With r2SCAN+rVV10 shifted to the HSE06 gap, we obtain for the vanadium selenide V2Se9 (space group #15) a static refractive index n(0) of 3.01, an ε_∞ of 9.06, a 589 nm refractive index of 3.67, a long-wavelength Δn of 0.536, a Δn(589 nm) of 1.240 and a direct-transition absorption onset at α = 1 × 10⁴ cm⁻¹ of 1.81 eV.

Calculations on Tl2Co(SeO4)2·6H2O (space group P21/c) with r2SCAN+U yield an absolute difference between majority- and minority-spin VBM energies of 0.37 eV and a width of the fully spin-polarized energy window above the CBM of 0.06 eV.

With DFT (r2SCAN), we obtain for the plutonium iridium boride PuIr3B2 (space group #191) a shear modulus of 145 GPa, an elastic modulus of 368 GPa, a lateral contraction ratio ν of 0.27, a volumetric mass density of 17.3 g/cc, a bulk modulus of elasticity of 261 GPa and a universal anisotropic index of 0.02.

With r2SCAN+rVV10, we obtain for the rubidium magnesium neptunium telluride RbMgNpTe3 (space group #63) a Np-projected spin moment magnitude from a calculation with spin-orbit coupling of 3.72 Bohr magnetons and a net μ_spin (SOC) of 3.88 μB per formula unit.

With DFT (r2SCAN), we obtain for the cerium zinc germanide Ce2Zn6Ge3 (space group #189) a cerium 5d occupation number per atom of 2.5, a centre of gravity of the occupied Ce 5d states with respect to the Fermi energy of -2.92 eV, a cerium 4f occupation number per atom of 1.2, a centre of gravity of the occupied Ce 4f states with respect to the Fermi energy of -0.46 eV, a zinc 3d occupation number per atom of 10 and a centre of gravity of the occupied Zn 3d states with respect to the Fermi energy of -8.02 eV.

With DFT (r2SCAN), we obtain for the molybdenum ruthenium phosphide MoRuP2 (space group #194) a real relative permittivity (n² − k²) at 633 nm of 6.2 and an imaginary dielectric function ε_2(633 nm) of 19.

Calculations on NaLi2SbBr6 (space group #146) with r2SCAN+rVV10 yield a formation energy relative to the convex hull of 21 meV per atom, a cohesive energy per atom of 2.91 eV per atom, a volumetric mass density of 3.93 g/cc and a formation energy per atom including spin-orbit coupling of -1.293 eV per atom.

With DFT (r2SCAN), we obtain for TiSn2 (space group Fddd) a nearest-neighbour spacing d(Ti–Ti) of 2.84 Å and a first-neighbor distance r(Ti–Sn) of 2.87 Å.